DFT results

Task: estimate the HSE06 on r2SCAN geometries result for an In atom (bonded to 5 O; 2.55 Å from the defect) at interstitial H (charge -1; as a hydroxyl; nearest metals In at 2.4 Å, In at 2.5 Å, Zn at 2.6 Å, In at 2.7 Å and In at 2.8 Å) in amorphous In-Zn-O with In:Zn = 2:1 (remark: such values missed their lab check, which had only other elements; a learned potential made the glass; it may ionize in a larger cell; metals trap two of the electrons, and in HSE06 such forms are almost never as stable as charge +1; includes a lasting rearrangement of the glass).
Answer: ¹¹⁵In nuclear quadrupole coupling constant (C_Q) 102 MHz

Task: estimate the ωB97X-D3(BJ) result for the transition state of the gas-phase ligand exchange WH2Cp2 + SiH2I2 → WHCp2I + SiH3I (singlet path).
Answer: r_W–H (breaking bond) 2.20 Å, W–H Mayer BO (bond being broken) 0.23, r_Si–I (breaking bond) 2.95 Å, Si–I Mayer BO (bond being broken) 0.43, d(W–I) of the forming bond 3.47 Å and Mayer bond order of the forming W-I bond 0.43

Task: estimate the RPBE//r2SCAN+rVV10 result for the ligand transfer F* + GaCl3 → Cl* + GaFCl2, which hands Cl to a top Zr atom (originally bonded to 6 F) on β-ZrF₄(100) surface (A = 1.54 nm² per surface cell) (remark: r2SCAN+rVV10 missed its lab check on barriers; a higher saddle may lie on the way).
Answer: activation barrier relative to the adsorbed state 0.56 eV, TS energy relative to separated reactants 0.68 eV, reverse activation barrier relative to the adsorbed products 0.12 eV and max_(i<j) (E_j − E_i) along the reaction path, including desorption 0.72 eV

Task: estimate the DFT (PBEsol) result for the (30-31)[1-210] symmetric tilt grain boundary in hcp Ru (pulled along its normal at 0 K with the lateral lattice held, 60-site bicrystal 2.7 Å across at its narrowest with boundaries 12 Å apart, 450 eV cutoff, strain counted from the clean bicrystal's length, tension positive) (remark: a lower structure of the boundary may exist; the cell's two boundaries interact).
Answer: normal stress under 0% tensile strain 0.5 GPa, normal stress under 3% tensile strain 13.8 GPa, normal stress under 6% tensile strain 22.7 GPa, normal stress under 9% tensile strain 26.4 GPa, normal stress under 12% tensile strain 30.2 GPa and normal stress under 15% tensile strain 32.9 GPa

Task: estimate the harmonic transition-state theory on rev-vdW-DF2 result for the reaction Ni(dmap)2* → Ni(dmap)* + dmap* on Ni/Si-terminated NiSi(111) precovered with 13.0 Si per nm² (1.54 nm² cell, dmap: 1-dimethylamino-2-propoxide) (remark: this method missed its lab check on clean surfaces' barriers; the surface itself rearranges; the search may have missed a lower arrangement of the layer).
Answer: log10 of the reverse rate constant in s⁻¹ at 300 °C, per site at unit coverages -18.6

Task: estimate the r2SCAN meta-GGA result for In on C's site in Ta2AlC (space group P63/mmc).
Answer: atomic magnetic moment of indium 0 μ_B, defect relaxation volume 23.3 Å³, shortest In-Ta interatomic distance 2.49 Å and shortest In-C interatomic distance 3.09 Å

Task: estimate the r2SCAN ΔSCF on r2SCAN+rVV10 geometries result for a Cl atom (bonded to 3 W of the surface; one of 3 alike) of reacted InCl3 (split into In (on W) and 3 × Cl (on W)) on bare W(110) surface (θ = 0.88 nm⁻²) (remark: its lab check passed, but had no case like this; other products may be lower).
Answer: Cl 2p3/2 core-level binding energy (CLBE, Fermi-level reference, aligned to one measured peak) 199.59 eV

Q: What does rev-vdW-DF2 give for an ordered monolayer of the carboxylic acid C12H24O3 (R-COOH → RCOO* + H*, R = 11-hydroxyundecyl, H* on a surface anion) on clean (10-10) facet of AlN (grafting density 3.24 molecules/nm², 1 per simulation cell) (remark: not checked against measurements)?
A: The SAM formation energy per molecule vs the unfunctionalized surface and gas-phase precursor (negative if exothermic) is -5.43 eV and the SAM formation energy per area vs the unfunctionalized surface and gas-phase precursor (favorable when negative) is -17.6 eV/nm².

Q: What does PBEsol on HSE06 geometries give for the Mn–vacancy complex (MnGa–VGa) in wurtzite GaN (net charge 0, electron spin 5/2, roughly Cs local symmetry) (remark: may be spin-contaminated; not a gapped ground state in this method)?
A: The net spin magnetization summed over all Ga sites is 0.15 electrons, the net spin magnetization summed over all Mn sites is 2.72 electrons and the net spin magnetization summed over all N sites is 2.12 electrons.

Task: estimate the rev-vdW-DF2 result for solid Ga2(C11H23NO3)2(Me)2 (C11H23NO3 has SMILES COCCN(CC(C)(C)[O-])CC(C)(C)[O-]) (molecular crystal, space group P-1, 1 formula unit per primitive cell, hypothetical packing copied from the Al analogue).
Answer: shortest intermolecular gallium–carbon contact distance 4.30 Å

Task: estimate the DFT (PBEsol) result for the band of the O-H stretch of OH bonded to Si (2 modes per cell) at the reacting site before the step O-SiMe3* + AlCl3 → O-AlCl2* + SiMe3Cl (earlier: SiMe3(NMe2) binds at O-H and loses NMe2 as HNMe2) on α-cristobalite SiO2(101) with 4.9 single silanols per nm² (1.6 nm² cell) (remark: such values missed their lab check in r2SCAN+rVV10).
Answer: mean harmonic wavenumber weighted by IR intensity 3620 cm^-1

Task: estimate the r2SCAN+rVV10 result for a shorted capacitor of wurtzite Ga0.67Sc0.33N (0001) between Al-ended RhAl(001) electrodes (8 cation planes thick, ordered alloy with zigzag chains of the rarer cation, CsCl-type RhAl strained to fit the film, abrupt single-domain model) (remark: this method missed its lab check; includes any change in the interface's bonding).
Answer: ΔΦ_B for electrons (P away from electrode − P toward electrode) -1.26 eV and screening length λ_eff -0.045 Å

Task: estimate the PBEsol at r2SCAN's lattice result for the Si–Si complex (SiGe–SiGe) in α-quartz GeO₂ (charge 0, C1 symmetry, local vibrational mode: the 2nd highest of 16) (remark: its lab check passed, but had no case like this).
Answer: wave number within the harmonic approximation 1013 cm^-1

Q: What does r2SCAN meta-GGA give for LiF (space group Fm-3m, No. 225) (shear plane (110), shear direction [1-10], remaining stresses zero) (remark: this method missed its lab check; in r2SCAN an instability sets in before the peak)?
A: The theoretical shear strength at the first true-stress peak is 7.17 GPa and the τ_ideal/G is 0.152.

Task: estimate the LAK on r2SCAN geometries result for an O atom (bonded to 2 In and 2 Ga at 1.92 to 2.28 Å) in amorphous In-Ga-Zn oxide (In:Ga:Zn = 1:4:1) (defect-free, quenched sample 8) (remark: such values missed their lab check; a learned potential made the glass).
Answer: NQCC C_Q for ¹⁷O -1.43 MHz

Task: estimate the PBEsol on HSE06 geometries result for W on Hf's site next to Zr on Hf's site in monoclinic HfO2 (space group P21/c) (charge 0, spin 1, about C1 symmetry, nucleus: Zr with 7 O at 2.04 to 2.27 Å, part of the defect, 3.91 Å from the atom with the most spin) (remark: hardly checked against measurements for such a metal; the isotropic part is numerically unsure by about 3 MHz; the isotropic part lacks core polarization).
Answer: ⁹¹Zr Fermi contact term A_iso 1.60 MHz

Task: estimate the r2SCAN+rVV10 result for a wurtzite Al₀.₆₇Sc₀.₃₃N(0001) film sandwiched between Ti-terminated TiN(111) electrodes under short-circuit conditions (8 cation planes thick, ordered alloy with zigzag chains of the rarer cation, rock-salt TiN strained to fit the film, abrupt single-domain model, with Ru in place of the metal of the electrode's first plane at its top interface, at the bottom electrode) (remark: this method missed its lab check; the electrode is strained by up to 5.6%; an electrode reconstructed; includes any change in the interface's bonding).
Answer: ΔΦ_B for electrons (P away from electrode − P toward electrode) -1.01 eV and screening length λ_eff -0.040 Å

Task: estimate the r2SCAN on HSE06 geometries result for the Ti–O complex (Ti_{Zr}–Oᵢ) in baddeleyite (ZrO₂) (charge +1, spin 1/2, about C1 symmetry, nucleus: Zr with 8 O at 2.05 to 2.78 Å, 2.78 Å from the atom with the most spin) (remark: the isotropic part lacks core polarization; in a test radical the isotropic part was over 25% off the all-electron value).
Answer: b(⁹¹Zr) (axial hf coupling, A∥ = a + 2b) -1.91 MHz

Task: estimate the r2SCAN meta-GGA result for the Se–H complex (Se_{S}–Hᵢ) in 2H-MoS₂ (2H polytype, at the measured lattice, charge +1, C3v symmetry, local vibrational mode: the 2nd highest of 2, a bend or wag of H across its bond to S, 2-fold degenerate).
Answer: kinetic energy distribution (KED) fraction for the H atom in the defect 0.75 and fraction of the mode's kinetic energy on one S atom 1.36 Å from the defect H atom 0.21

Task: estimate the r2SCAN+rVV10 result for the ligand transfer F* + MoO2Cl2 → Cl* + MoO2FCl, which hands Cl to a top La atom (originally bonded to 9 F) on LaF₃(0001) surface (A = 1.33 nm² per surface cell).
Answer: Cl-La separation at the saddle point (bond formed in the reaction) 2.85 Å, Mo-F separation at the saddle point (bond formed in the reaction) 1.92 Å, interatomic Mo-Cl distance in the activated complex (bond cleaved by the reaction) 3.42 Å, F-La distance at the transition state, a bond that the reaction breaks, shorter of two 2.69 Å, F-La distance at the transition state, a bond that the reaction breaks, longer of two 5.31 Å and lower bound on the imaginary frequency of the transition state 53 cm^-1

Task: estimate the r2SCAN ΔSCF result for Au on Si's site next to Se on Si's site in diamond cubic Si (space group Fd-3m) (charge -1, atom: Si with 3 Si at 2.32 to 2.33 Å and 1 Au at 2.34 Å, 2.3 Å from the defect) (remark: such values missed their lab check; one k-point can split like atoms by about 0.3 eV; the frozen core may make Si's shifts 10 to 20% too large).
Answer: Si 2p XPS chemical shift relative to the defect-free host -1.06 eV, initial-state contribution to the Si 2p core-level shift relative to the perfect crystal -1.03 eV and final-state contribution to the Si 2p core-level shift relative to the perfect crystal -0.03 eV

Task: estimate the LAK on r2SCAN geometries result for an O atom (bonded to 2 In and 1 Ga; 2.96 Å from the defect) at an O vacancy holding one H (charge +1; as H on metal; the missing O was bonded to 3 In and 1 Zn; nearest metals In at 2.2 Å, In at 2.3 Å, Zn at 2.5 Å, In at 2.6 Å and Ga at 3.3 Å) in amorphous phase of In-Ga-Zn-O with 4:1:1 cation stoichiometry (remark: such values missed their lab check; a learned potential made the glass).
Answer: NQCC C_Q for ¹⁷O 3.53 MHz

Q: What does HSE06 hybrid DFT give for Al replacing Ga, plus added F, near the interface of an amorphous HfO₂ layer on amorphous InGaZnO₄ (distance from interface 1 into the amorphous InGaZnO₄: 1.0 Å) (remark: one site in one model; the passivant doesn't stay bonded at the defect)?
A: The total spin magnetisation in charge state 0 is 1 μ_B and the Hirshfeld spin moment of the O atom carrying the most spin, charge state 0 is 0.67 μ_B.

Task: estimate the r2SCAN meta-GGA result for Si-doped layered hexagonal AlN with charge-compensating cation vacancies (Si on 6.25%, vacancies on 2.08% of cation sites), layers held flat (pinned to the wurtzite polymorph's (0001) surface mesh, biaxial in-plane strain of +1%, cation disorder from a single Al₄₄Si₃N₄₈ SQS) (remark: not checked against measurements).
Answer: lattice parameter a 3.129 Å and lattice constant c 4.374 Å

Q: What does rev-vdW-DF2//r2SCAN+rVV10 give for Ge(100)-(2×1):H (one H per dimer atom) with 1.6 O per nm² adsorbed (A = 1.28 nm² per surface cell) (remark: a rebuilt layer, which a real surface needn't reach; r2SCAN+rVV10 missed its lab check on level shifts)?
A: The E_vac(modified) − E_vac(unmodified), each relative to the potential deep in the slab is 0.06 eV.

Task: estimate the HSE06 on r2SCAN+rVV10 geometries result for Sc/P co-doped tetragonal Hf₀.₅Zr₀.₅O₂ (P42/nmc) with 3.12% Sc and 3.12% P on the cation sites (unstressed, disorder represented by a single Hf₁₅Zr₁₅ScPO₆₄ quasirandom cell) (remark: the same calculation in r2SCAN+rVV10 missed its lab check).
Answer: ΔE relative to the polar Pca2_1 phase -17.2 meV per formula unit

Task: estimate the HSE06 hybrid DFT result for the Al–H complex (Al_{Si}–Hᵢ) in β-Si₃N₄ (total magnetic moment 0 μB for q = 0 and 1 μB for q = -1, metastable configuration at q = 0) (remark: a lower electronic state was found; one charge is never the lowest (negative U); such values missed their lab check).
Answer: relaxation energy in charge state 0, from the equilibrium geometry of charge state -1 4.61 eV

Q: What does r2SCAN ΔSCF on r2SCAN+rVV10 geometries give for a C atom (bonded to 3 H and Al) of intact adsorbed AlMe on bare Cu(111) (coverage 1.14 per nm²) (remark: not checked against measurements; the hole is probably overscreened in this small cell)?
A: The core-level C 1s binding-energy shift (relative to C bonded to 3 H and Al in gaseous AlMe, after adding the adsorbate-free surface's work function) is -0.84 eV and the final-state (screening) part of the C 1s shift (relative to C bonded to 3 H and Al in gaseous AlMe, after adding the adsorbate-free surface's work function) is -1.92 eV.

Q: What does r2SCAN+rVV10 give for a neutral Cd atom on Ga's site in clean GaAs(001) beta2(2x4) (lateral cell area of 2.55 nm²) (remark: this method missed its lab check; a carrier lies partly on the slab's underside; may include the trapping of the dopant's carrier)?
A: The E_seg, 6th → 2nd atomic layer (4-fold site), negative if favorable is -0.10 eV, the ΔE_seg from atomic layer 6 to a threefold site of atomic layer 2 (top layer = 1), negative if favourable is -0.46 eV and the segregation energy from layer 6 to layer 4, negative if favorable is -0.34 eV.

Q: What does RPBE on r2SCAN geometries give for an La atom occupying an W site in amorphous WSi₂ (arithmetic mean over sites) (remark: not checked against measurements; a learned potential made the glass; some hops differ from the host atom's; only 1 site gave a value; sites were chosen for an easy hop of the host's atom)?
A: The difference in vacancy-mediated diffusion activation energy from W self-diffusion, taken as barrier difference less vacancy binding energy is -2.67 eV.

Task: estimate the rev-vdW-DF2//r2SCAN+rVV10 result for OH adsorbed on hydroxylated tetragonal SrTiO3(001), SrO-ended, with 3.3 OH that bridge two Sr and 3.3 lattice OH per nm² (molecularly adsorbed at 0.83 per nm²) (remark: not checked against measurements; the real surface's reconstruction is left out; the surface is metastable, as it has a lower form).
Answer: adsorption energy (negative if bound) -1.67 eV

Task: estimate the r2SCAN+rVV10 result for a single W adatom on graphene under 3% of biaxial tension (remark: functionals disagree on its spin).
Answer: shortest distance to an C atom at the most stable adsorption site 2.33 Å, height above the topmost atom of the clean surface at the most stable adsorption site 2.26 Å, QTAIM (Bader) charge at the minimum-energy site 0.46 e and adatom local spin magnetic moment, magnitude, by Hirshfeld analysis at the energetically most favourable site 4.83 μ_B